Calculated properties

Within r2SCAN+rVV10, HNEt2 adsorbed on amorphous Al2O3 with 7.2 OH per nm² (molecularly adsorbed at 0.90 per nm²) (remark: one small patch, and a learned potential made the glass; the surface is metastable, as it has a lower form) is found to have a q_ads (Bader, net) of 0.02 e and a vacuum level shift upon adsorption of -0.76 eV. Within rev-vdW-DF2, RhCl(CO) adsorbed on Rh(111) precovered with 7.9 O per nm² (1.01 nm² cell) (remark: the layer rearranges into a higher form than its reference, and a lower one may exist; the search may have missed a lower arrangement of the layer) is found to have a total net Bader charge summed over the adsorbate atoms of -0.16 e, a change in work function due to adsorption of -0.30 eV and a highest harmonic wavenumber of the adsorbate of 1862 cm-1. Within rev-vdW-DF2, CHC(CF3)O/Cu(111) is found to have a total net Bader charge summed over the adsorbate atoms of -0.84 e, a change in work function due to adsorption of one adsorbate per 0.9 nm² of 0.64 eV and a highest harmonic wavenumber of the adsorbate of 2962 cm-1. BBB/Ru(10-15) was studied in rev-vdW-DF2, where its total net Bader charge summed over the adsorbate atoms equals -0.50 e, its change in work function due to adsorption of one adsorbate per 1.35 nm² equals 0.13 eV and its highest harmonic wavenumber of the adsorbate equals 857 cm-1. AlMe2Cl adsorbed on amorphous HfO2 with 6.7 F per nm² (coverage 0.84 per nm², intact) was studied in r2SCAN+rVV10 (remark: one small patch, and a learned potential made the glass; the surface is metastable, as it has a lower form), where its q_ads (Bader, net) equals 0.10 e and its vacuum level shift upon adsorption equals 0.22 eV. SiMe3(NMe2) adsorbed on hydroxylated hexagonal La2O3(0001), with 10.0 OH per nm² (coverage 0.83 per nm², intact) was studied in r2SCAN+rVV10 (remark: one of several forms of this termination; the surface is metastable, as it has a lower form), where its q_ads (Bader, net) equals 0.01 e and its vacuum level shift upon adsorption equals -0.22 eV. CH2CN/Mo(110) was studied in rev-vdW-DF2, where its total net Bader charge summed over the adsorbate atoms equals -1.43 e, its change in work function due to adsorption of one adsorbate per 1.12 nm² equals -0.15 eV and its highest harmonic wavenumber of the adsorbate equals 3058 cm-1. HNEtMe adsorbed on bare NiAl(110) (molecularly adsorbed at 1.08 per nm²) was studied in r2SCAN+rVV10, where its q_ads (Bader, net) equals -0.08 e and its adsorbate-induced work function change equals -1.31 eV. Within r2SCAN+rVV10, 3-hexyne adsorbed on Si(100)-(2×1), with one OH and one H on each dimer, and every OH on the same side of the row (molecularly adsorbed at 0.85 per nm²) (remark: at best metastable, as a reacted form is lower in r2SCAN+rVV10) is found to have a q_ads (Bader, net) of 0.06 e and a vacuum level shift upon adsorption of -0.37 eV. trimethyl(pyrrolidino)silane adsorbed on β-Si3N4(0001) with 6.0 NH2 and 6.0 NH per nm² (molecularly adsorbed at 0.67 per nm²) was studied in r2SCAN+rVV10, where its q_ads (Bader, net) equals 0.01 e and its vacuum level shift upon adsorption equals -0.03 eV. SiHCl3 adsorbed on bare α-quartz SiO2(0001), closed by siloxane bridges (coverage 0.70 per nm², intact) was studied in r2SCAN+rVV10, where its q_ads (Bader, net) equals 0.01 e and its vacuum level shift upon adsorption equals -0.19 eV. CCO/Ir(111) was studied in rev-vdW-DF2, where its total net Bader charge summed over the adsorbate atoms equals -0.31 e, its change in work function due to adsorption of one adsorbate per 1.03 nm² equals -0.15 eV and its highest harmonic wavenumber of the adsorbate equals 2099 cm-1. BCl3 adsorbed on TiN(111), with a full layer of NH in the places of the next N (coverage 1.08 per nm², intact) was studied in r2SCAN+rVV10 (remark: an idealized termination), where its q_ads (Bader, net) equals -0.03 e and its adsorbate-induced work function change equals 2.31 eV. Within r2SCAN+rVV10, AlCl3 on clean amorphous InGaZnO4 (molecularly adsorbed at 0.86 per nm²) (remark: one small patch, and a learned potential made the glass) is found to have a q_ads (Bader, net) of 0.27 e and a vacuum level shift upon adsorption of 0.37 eV. CHCHCCHCHCHC/Pt(111) was studied in rev-vdW-DF2, where its total net Bader charge summed over the adsorbate atoms equals -0.28 e, its change in work function due to adsorption of one adsorbate per 1.29 nm² equals -1.12 eV and its highest harmonic wavenumber of the adsorbate equals 3079 cm-1. MoO2Br2_ad on the Si termination of tetragonal MoSi2(112) already bearing O adatoms at an areal density of 12.1 nm⁻² (1.24 nm² of surface per periodic cell) was studied in rev-vdW-DF2 (remark: the surface itself rearranges; the layer rearranges into a higher form than its reference, and a lower one may exist; it may split as it lands; the layer has a lower arrangement that the search missed; may include a further rebuilding of the surface), where its total net Bader charge summed over the adsorbate atoms equals -0.79 e, its change in work function due to adsorption equals -0.39 eV and its highest harmonic wavenumber of the adsorbate equals 1002 cm-1.